HSE06 on r2SCAN geometries run on amorphous InGaZnO4, O atom (bonded to 2 In, 1 Ga and 1 Zn; 2.81 Å from the defect) at an O vacancy holding two H (charge +2; as one H on metal and a hydroxyl; the missing O was bonded to 2 In and 1 Zn; nearest metals In at 2.0 Å, In at 2.3 Å, Zn at 2.7 Å, Ga at 3.4 Å and Ga at 3.6 Å) (remark: such values missed their lab check; a learned potential made the glass; the structure isn't a minimum in HSE06) finished: electric quadrupole coupling constant C_Q of the O-17 nucleus = 3.35 MHz